First-principles data

[r2SCAN molecular dynamics] hydroxylated monoclinic HfO₂(1̄11) with 2.3 terminal OH and 2.3 bridging OH per nm², after 4.6 exchanges per nm² of OH for F, one impact of a neutral 25 eV Ar atom, incident along the normal, aimed at a point 0.1 Å from the highest Hf atom, on a line that passes 1.88 Å from F 0.6 Å above the top and 0.10 Å from Hf 0.4 Å below the top, slab at 0 K (remark: not checked against measurements; one trajectory, not a mean): polar exit angle θf of scattered Ar, measured from the normal = 8 degrees, angle between the incoming and outgoing velocity vectors of the reflected argon = 172 degrees
[DD-r2SCAN] wurtzite GaN in P6₃mc, S–H defect pair (S_{N}–Hᵢ), in its lowest form at each charge (remark: the pair may not be bound; not checked against measurements): P_min (q = +2, EF at VBM), lowest principal value of the elastic dipole tensor Pij (P > 0 for expansion) = 18.8 eV, P2 (principal elastic dipole components ordered P1 ≤ P2 ≤ P3, positive = expansive), q = +2, EF = E_VBM = 22.2 eV, maximum eigenvalue of the elastic dipole tensor Pij for q = +2 and EF = E_VBM (positive = expansive) = 25.7 eV
[r2SCAN with semicore states] a-In-Zn-O (cation ratio In:Zn = 1:5), In atom (bonded to 6 O at 2.06 to 2.31 Å), defect-free, quenched sample 3 (remark: such values missed their lab check, which had only other elements; a learned potential made the glass): ¹¹⁵In quadrupolar coupling constant C_Q = -268 MHz
[r2SCAN meta-GGA] an O vacancy with added F near the interface of amorphous HfO2 on amorphous Al2O3, 0.9 Å into the amorphous HfO2 from interface 1 (remark: one site in one model; the defect moves or rebonds away from this site; a lower structure may be missing; not checked against measurements): binding energy Eb referenced to an isolated F atom, positive for a bound state, for the Fermi level at the valence band maximum of amorphous HfO₂ = 3.31 eV, detachment energy of fluorine as a free atom when the Fermi level lies at midgap of amorphous HfO₂ = 5.53 eV
[HSE06 (relaxed in HSE06)] an O vacancy holding one H in amorphous In-W oxide (In:W = 5:1), Fermi level at the conduction band minimum, against ½O2 and ½H2 (remark: a learned potential made the glass; not checked against measurements; single trapped electrons weren't searched, and may be lower in hybrids; some of its traps are shallow in r2SCAN, and may ionise in a larger cell): SD of E_form over sites (charge state -1) = 0.46 eV
[harmonic transition-state theory on r2SCAN+rVV10//rev-vdW-DF2] reaction Si3H8* → SiH3SiH2SiH2* + H* on Si-terminated MnP-type RhSi(011) (axes b < a < c) precovered with 4.4 CH2CHCH2 per nm², 1.58 nm² cell (remark: the same calculation in rev-vdW-DF2 missed its lab check on clean surfaces' barriers; a bond is so stretched that an adsorbate may be little more than its pieces; the layer rearranges into a higher form than its reference, and a lower one may exist): base-10 logarithm of the per-site reverse rate constant in s⁻¹ at 300 °C and unit coverages = -14.0
[r2SCAN meta-GGA] Ga₂O₃ in the amorphous phase, O atom (bonded to 3 Ga; 3.32 Å from the defect) at interstitial H (charge -1; as a hydroxyl; nearest metals Ga at 2.4 Å, Ga at 2.5 Å, Ga at 2.8 Å, Ga at 3.0 Å and Ga at 3.0 Å) (remark: such values missed their lab check; a learned potential made the glass; metals trap two of the electrons; includes a lasting rearrangement of the glass): ¹⁷O quadrupole coupling C_Q (eQV_zz/h) = 6.41 MHz, quadrupole asymmetry parameter η = 0.29
[r2SCAN-D4/SMD//B3LYP-D4 with no outer waters] the aqueous equilibrium [Mo(H2O)6]³⁺ + C6H5O7³⁻ ⇌ [Mo(C6H5O7)(H2O)3] + 3 H2O, ligand, in any protonation state: citrate (remark: the same calculation in ωB97M-V/SMD missed its lab check; the method's mean absolute error on like measurements is 10.1 log units): common logarithm of the equilibrium binding constant at 25 °C = 37.7
[PBEsol on HSE06 geometries] diamond cubic Si in Fd-3m, Pt on Si's site next to Se on Si's site, charge +1, spin 1/2, about C1 symmetry, nucleus: Si with 4 Si at 2.35 to 2.36 Å, 3.87 Å from the atom with the most spin (remark: sensitive to the k-mesh): atomic spin population (Voronoi partitioning) = 0.026 electrons
[rev-vdW-DF2] amorphous SiO2 with 4.1 OH per nm², band of the O-H stretch of hydrogen-bonded OH bonded to Si (the lower in wavenumber of 2 such; one mode per cell) at the reacting site before the step O-H* + SiMe3(OEt) → O-SiMe2(OEt)* + CH4, 1.5 nm² cell (remark: not checked against measurements; one small patch, and a learned potential made the glass): IR band intensity per simulation cell (electric field along the surface normal) = 0.0 km/mol
[r2SCAN meta-GGA] amorphous 2:3:1 indium-gallium-zinc oxide, O atom (bonded to 1 In, 1 Ga and 1 Zn; 2.83 Å from the defect) at an O vacancy holding one H (charge +1; as H on metal; the missing O was bonded to 2 In and 1 Ga; nearest metals Ga at 1.9 Å, In at 1.9 Å, In at 2.5 Å, Ga at 2.9 Å and Zn at 3.0 Å) (remark: such values missed their lab check; a learned potential made the glass): ¹⁷O quadrupole coupling C_Q (eQV_zz/h) = 5.88 MHz, quadrupole asymmetry parameter η = 0.54
[r2SCAN meta-GGA] WC-type TaN, W–vacancy defect pair (W_{Ta}–V_{Ta}), in the lowest form on its migration path (remark: not checked against measurements): site-projected magnetic moment at the solute, μ_solute = 0.0 μB, change in total magnetic moment due to the defect = 0.6 μB
[r2SCAN meta-GGA] a-In-Zn-O (cation ratio In:Zn = 5:1), Zn atom (neighbours O at 1.95, 2.03 and 2.06 Å; H at 1.67 Å; nearest metal In at 3.01 Å; 1.67 Å from the defect) at an O vacancy holding two H (charge +2; as one H on metal and a hydroxyl; the missing O was bonded to 2 In and 1 Zn; nearest metals Zn at 1.8 Å, In at 2.2 Å, In at 2.5 Å, In at 3.4 Å and In at 3.4 Å) (remark: such values missed their lab check; a learned potential made the glass): ⁶⁷Zn NMR quadrupolar coupling parameter C_Q = 17.2 MHz, quadrupole asymmetry parameter η = 0.41
[PBE0-D3(BJ) on r2SCAN+rVV10 geometries] methyl-terminated OSG (SiCOH) with Me/Si = 1.0 (Si₂₂C₂₂O₃₃H₆₆ cell), one NO molecule, at one cell's lowest site, centred 1.07 Å from the nearest atom of the undisturbed glass, closest contact O to H 2.72 Å (remark: not checked against measurements; the glass is a bond-switching model; the search can miss sites where the gas takes an electron or reacts): E_sol (vs. free gas, < 0 if bound) = -0.22 eV
[DFT (PBEsol)] tetragonal (P42/nmc) ZrO2 with La on 6.25% of the cation sites and Ta on 6.25% of the cation sites, clamped to the polar phase's (001) plane at 0% biaxial strain, in its own lowest orientation, one quasi-random Zr28La2Ta2O64 cell (remark: the same calculation in r2SCAN+rVV10 missed its lab check): energy above the polar Pca2_1 film = 13.2 meV per formula unit
[HSE06 hybrid DFT] amorphous indium tin zinc oxide (In:Sn:Zn = 1:1:1 in atomic ratio) with interstitial hydrogen (remark: a learned potential made the glass; not checked against measurements): standard deviation across sites of the minimum activation energy for a single proton jump to another O, in the +1 charge state = 0.27 eV
[transition-state theory with Eckart tunneling on r2SCAN-D4//ωB97X-D3(BJ)] gas-phase Rh(C₂H₄)₂(acac) + HI oxidative addition yielding RhH(C₂H₄)₂(acac)I, acac: acetylacetonate (remark: the same calculation in ωB97M-V missed its lab check on rates; part of the path wasn't followed, so the barrier may be higher; may be far slower at low pressure): log10 of the high-pressure-limit rate constant (cm³ molecule⁻¹ s⁻¹) at 100 °C = -12.2, log10 of the high-pressure-limit rate constant (cm³ molecule⁻¹ s⁻¹) at 200 °C = -12.5, log10 of the high-pressure-limit rate constant (cm³ molecule⁻¹ s⁻¹) at 300 °C = -12.7, log10 of the high-pressure-limit rate constant (cm³ molecule⁻¹ s⁻¹) at 400 °C = -12.8
[r2SCAN+rVV10] SiMe3(OMe) adsorbed on bare monoclinic ZrO2(-111), coverage 0.75 per nm², intact (remark: at best metastable, as a reacted form is lower in r2SCAN+rVV10): adsorption-induced deformation energy of the surface = 0.18 eV, adsorbate distortion energy = 0.11 eV, interaction energy of the deformed adsorbate and surface = -1.58 eV, E_ads,nl (nonlocal dispersion part of the adsorption energy) = -0.48 eV
[r2SCAN meta-GGA] H-decorated V_N near the interface between Si₃N₄ and the polar GaN surfaces, 6.0 Å into the GaN from interface 2, the N face, (000-1), of GaN against Si3N4 (remark: one site in one model; the passivant doesn't stay bonded at the defect; not checked against measurements): energy of reaction for passivation, with the atomic chemical potential fixed by H₂ molecules and EF at the centre of the GaN band gap (negative if energy is released) = 0.38 eV
[r2SCAN+rVV10//rev-vdW-DF2] decomposition of SiH₂Cl₂* to SiHCl₂* + H* over silicon-terminated TaSi₂(101̄2) with preadsorbed bromine (7.9 atoms/nm²), 1.53 nm² cell (remark: not checked against measurements; the surface itself rearranges; an adsorbed state may be short-lived; it may split as it lands; the layer rearranges into a higher form than its reference, and a lower one may exist; the layer has a lower arrangement that the search missed; may include a further rebuilding of the surface): surface reaction energy ΔE, each adsorbate in its own cell = 0.44 eV
[r2SCAN on r2SCAN+rVV10 geometries] isolated slab with 6 metal-atom layers built from bulk P21/c Hf₀.₅Zr₀.₅O₂ in the (001) orientation, Hf and Zr in alternate planes, 2×1 cell, bare, doped with 1 Zn for Hf and 1 O vacancy per 53 Å² cell, dopants in the second cation layer at the face with the lower vacuum level before doping (remark: the same calculation in r2SCAN+rVV10 missed its lab check): E_seg, energy with the dopant at the segregated site minus that with it at the film center = -0.546 eV per Zn
[r2SCAN+rVV10] Ir(111), with a quarter layer of O in fcc hollows (2×2), band of the bend of CH bonded to two C and Ru (mixed with the C-C stretch of CH bonded to two C and Ru; the 4th highest in wavenumber of 6 such; 6 modes per cell) at the reacting site after the step Ru(EtCp)2 → C14H17Ru* + H* (Ru(EtCp)2 dissociates at a C-H bond of an ethyl's CH3), 1.0 nm² cell (remark: such values missed their lab check in r2SCAN+rVV10; the product may have lower forms): intensity-weighted band centre (harmonic) = 1045 1/cm, harmonic vibrational frequency upon H-to-D isotopic substitution = 790 1/cm
[DFT (PBEsol)] amorphous phase of Ru₂₄W₃₆C₄₀, melt-quenched (remark: some light atoms bonded to each other; not fully relaxed; a learned potential made the glass): total DOS per atom at the Fermi energy = 0.49 states/(eV atom)
[rev-vdW-DF2] single Pd_Sc defect 2.6 Å beneath the Sc-terminated ScSi(010) surface, axes c < a < b (remark: this method missed its lab check on pure metals): E_sub (Pd replacing Sc, solid Pd and Sc as references) = 1.53 eV, segregation energy ΔE_seg referenced to a like site 4.8 Å beneath the surface (negative values favour this site) = 0.04 eV